Calculated properties

We ran PBEsol on rescaled r2SCAN geometries on Oᵢ diffusion in tetragonal copper dialuminide (CuAl₂) (I4/mcm, tetragonal) (remark: not checked against measurements) and found that its activation barrier for 3D migration neglecting zero-point vibrational energy is 1.86 eV and its ZPE-corrected 3D migration barrier (ZPE from r2SCAN) is 1.84 eV.